Simulation summary

Formula; System; Functional; Remark; Result
interstitial H near the orthorhombic Hf0.5Zr0.5O2(100)/amorphous Al2O3 interface; 3.5 Å into the amorphous Al2O3 from interface 1, bonded to 1 O at charge +1, bonded to 2 Al at charge -1; HSE06; "one site in one model; its depth differs with its charge; this method missed its lab check"; "thermodynamic transition level (+1/-1) with respect to the valence band maximum of orthorhombic Hf0.5Zr0.5O2 4.14 eV; (+1/-1) transition level below the conduction band minimum of orthorhombic Hf0.5Zr0.5O2 1.43 eV; (+1/-1) charge transition level above the VBM of amorphous Al2O3 3.68 eV; EC − Et (+1/-1, a-Al2O3) 1.76 eV"
interstitial O near the orthorhombic Hf0.5Zr0.5O2(100)/amorphous SiO2 interface; 1.2 Å into the amorphous SiO2 from interface 1, bonded to 1 O + 1 Si at charge +2, bonded to 1 Hf + 1 Si at charge -2; HSE06; "one site in one model; a metastable level; not converged with the cell's size; this method missed its lab check"; "thermodynamic transition level (-1/-2) with respect to the valence band maximum of orthorhombic Hf0.5Zr0.5O2 1.96 eV; (-1/-2) transition level below the conduction band minimum of orthorhombic Hf0.5Zr0.5O2 3.61 eV; (-1/-2) charge transition level above the VBM of amorphous SiO2 2.49 eV; EC − Et (-1/-2, a-SiO2) 4.98 eV"